First-principles data

With r2SCAN+rVV10, we obtain for H2O2/Ni(111), clean surface (coverage 1.20 per nm², intact) (remark: at best metastable, as a reacted form is lower in r2SCAN+rVV10) a shortest O(adsorbate)-Ni(surface) bond length of 2.06 Å, a largest Δd(O-H) on adsorption of 0.020 Å and a maximum change in O–O bond length upon adsorption of 0.017 Å.